Simulation summary

DFT-r2SCAN predicts that a (110) slab of SC16 GaAs (12.2 Å thick film) has an electron affinity of 4.3 eV. Experimentally, GaAs (F-43m) has an electron affinity of 4.07 eV (single crystal, (110) face, photoelectric threshold minus gap).

DFT-PBE predicts that the (10-10) surface of w-BN (P63mc) (6.6 Å film) has an electron affinity of 1.1 eV. Experimentally, BN (cubic, F-43m) has an electron affinity of -0.3 eV.

r2SCAN+SOC predicts that a neutral W-on-Mo antisite in W2Mo (P-3m1) (27-atom cell, Mo-rich) (remark: doubtful: it includes the strain energy of another functional's geometry) has a formation energy of 0.0 eV.

PBE+D3 predicts that a (001) slab of paratellurite (TeO2) (9.3 Å thick film) (remark: doubtful: it includes the strain energy of another functional's geometry) has a surface energy of 0.7 J/m2.